Computed values

Compound; Space group; Theory; Result
WCrIr2 intermetallic; I4/mmm; DFT-r2SCAN; density of states at the Fermi level 0.61 per eV per atom
In3CuP2S2; P-4m2; DFT-r2SCAN; "electron effective mass in the ab plane 0.094 m0; electron effective mass along the c axis 0.074 m0"
NbCaSi2O7; C2; DFT-r2SCAN; "VBM offset between the two spin channels 3.49 eV; CBM offset between the two spin channels 0.50 eV"
TiCoIr2; P4/mmm; r2SCAN+SOC; "anisotropy constant K 3.05 MJ/m³; magnetocrystalline anisotropy energy 1.0 meV per magnetic atom"
thallium indium gallium selenide (Tl5In2GaSe8); P-42m; r2SCAN+rVV10; "minimum Ga–Se interatomic distance 2.46 Å; minimum In–Se interatomic distance 2.62 Å; minimum Tl–Se interatomic distance 2.68 Å; smallest thallium–thallium separation d_min 3.39 Å"
lead telluride (PbTe2); I4/mcm; r2SCAN+rVV10; "K/G 2.49; longitudinal sound velocity 2.94 km s⁻¹; shear sound velocity 1.51 km s⁻¹; mean sound speed 1.69 km s⁻¹; T_Debye 156 K; minimum lattice thermal conductivity 0.32 W/mK"
Na3SiO3(OH)·H2O; P2_1/c; DFT-r2SCAN; r2SCAN band gap without spin-orbit coupling 4.66 eV
barium tantalum arsenide (BaTa2As2); I4/mmm; DFT-r2SCAN; density of states at the Fermi level 0.42 per eV per atom
TaNbSb4; Cm; DFT-r2SCAN; B0 106 GPa
strontium vanadium oxide (Sr2V3O9); Cc; r2SCAN+U; "∂Eg/∂p -25.8 meV/GPa; theoretical slope of Eg versus the natural logarithm of volume 2.24 eV; theoretical direct-gap volume deformation potential aV 2.31 eV; volume dependence of the magnetic moment, ∂ln m/∂ln V 0.23; bulk modulus of elasticity 87.0 GPa"
Y5Zn2Sn intermetallic; I4/mcm; DFT-r2SCAN; cell volume per atom 26.4 Å3/atom
CuScTe2; P2/m; r2SCAN+rVV10; elastic constant C46 8.2 GPa
CsBiHgBr6; P312; r2SCAN+rVV10 shifted to the HSE06 gap; "energy at which direct absorption first reaches 1 per micrometre 3.85 eV; theoretical optical absorption onset relative to Eg 0.37 eV; energy at which direct absorption first reaches 10 per micrometre 4.41 eV; direct absorption coefficient at 589 nm 0.00 per μm; photovoltaic efficiency limit of a 0.5 μm film from direct optical transitions 0.2 %"
cesium potassium manganese chloride (CsKMnCl4); P2_1/m; r2SCAN+U+rVV10 shifted to the HSE06 gap; "energy at which direct absorption first reaches 1 per micrometre 5.62 eV; theoretical optical absorption onset relative to Eg 0.28 eV; energy at which direct absorption first reaches 10 per micrometre 6.57 eV; direct absorption coefficient at 589 nm 0.00 per μm; photovoltaic efficiency limit of a 0.5 μm film from direct optical transitions 0.0 %"
Nb3Pt4Al2 intermetallic; C2/m; DFT-r2SCAN; "average net Bader charge per Nb atom 1.12 e; average net Bader charge per Pt atom -1.78 e; average net Bader charge per Al atom 1.88 e"
Sr2VO9P2; Cc; r2SCAN+U; "electron density-of-states effective mass 5.9 m0; Nc at room temperature 3.6e+20 cm^-3; separation between the lowest conduction band and the next one of the same spin 0.03 eV; exchange splitting between the conduction band minima of the two spin channels 0.82 eV; effective hole mass 6.5 m0; m*_DOS,h 9.1 m0"